With r2SCAN ΔSCF, we obtain for an O atom (neighbours Zn at 1.90 Å (which has 4 O), Zn at 1.91 Å (4 O), Zn at 1.93 Å (4 O); 2.64 Å from the defect) at interstitial H (charge -1; as H on metal; nearest metals Zn at 1.6 Å, Zn at 1.7 Å, Zn at 2.2 Å, Zn at 2.8 Å and Zn at 3.2 Å) in Ga-Zn-O in the amorphous phase (Ga:Zn at. ratio 1:5) (remark: not checked against measurements; a learned potential made the glass; usually not the lowest form at this charge; includes a lasting rearrangement of the glass; without the cell's charged background, about 0.2 eV higher per unit of positive charge) an O 1s core-level shift (CLS) from the mean O binding energy in the pristine film of -0.88 eV.
Calculations on HfCl4 adsorbed on a full inhibitor layer of butylphosphonic acid (bound by BuPO3H2 → PC4H10O3* + ½ H2; 5.4 per nm²) on clean (111) surface of copper (1.48 nm² cell) with optB88-vdW//r2SCAN+rVV10 (remark: not checked against measurements) yield a molecular E_ads, negative for exothermic adsorption of -0.43 eV.